Simulation summary

Formula	Case	Functional	Remark	Result
a Ga vacancy with added 2 H near the interface of SiO2 on the polar faces of GaN	3.3 Å into the GaN from interface 1, the Ga face, (0001), of GaN against SiO2	r2SCAN meta-GGA	one site in one model; the same calculation in HSE06 missed its lab check	transition level above valence band of GaN (0/-1) 0.44 eV
dangling bond of N3≡Si• type near the GaN(11̄00)/Si₃N₄ interface	5.0 Å into the amorphous Si3N4 from interface 2	TASK	one site in one model; one charge is only metastable; the same calculation in HSE06 missed its lab check	transition level above valence band of GaN (+1/0) 3.21 eV; transition level above valence band of GaN (+1/-1) 3.37 eV; transition level above valence band of GaN (0/-1) 3.53 eV